Formula	Case	Functional	Density ρ [g/cm^3]	Mean NN distance [Å]	Minimum distance from Ca to its nearest neighbors [Å]	Longest Ca bond length in the first coordination shell [Å]	Strain perpendicular to the (001) plane [%]
cubic dicalcium germanide	+4.5% isotropic strain within the (001) plane	DFT (PBE)	2.510	3.204	3.204	3.204	-1.179